## a-HfO2 with an OH site density of 6.7 sites/nm², reaction Hf(NMe2)4 → HfC8H24N4(H)* (in which the surface's O-H bond parts, with what it took from the surface in brackets; Hf(NMe2)4 = tetrakis(dimethylamido)hafnium) at a full inhibitor layer of pivalic acid (bound by tBuCOOH + OH* → C5H9O2* + H2O; 3.3 per nm²), 1.19 nm² cell
r2SCAN+rVV10 results
remark: an unconfirmed saddle; one patch of a glass that a learned potential made
transition-state N–H distance (reacting atoms): 1.36 Å
transition-state O–H distance (reacting atoms): 1.22 Å